Calculated properties

cubic aluminum monophosphide by DFT-PBE -> B0 83 GPa [measured: bulk modulus = 95 GPa]
Sc3GaC [Pm-3m] by PET-OMat-S (machine-learned potential) -> B0 98 GPa
Zn4SeTe3 [I-42m] by PET-MAD-S 1.6 (machine-learned potential) -> B0 50 GPa
YAlN2 [P4/mmm], on the lattice of YScN2 by PET-OMat-S (machine-learned potential) -> B0 127 GPa